DFT results

When interstitial Cl in loosely packed, low-density amorphous InGaZnO4 (5.24 g/cm³) (EF at the CBM, referenced to ½Cl2) is calculated with HISS (remark: a learned potential made the glass; not checked against measurements), the standard deviation of the formation energy over sites, charge state -1 is 0.28 eV.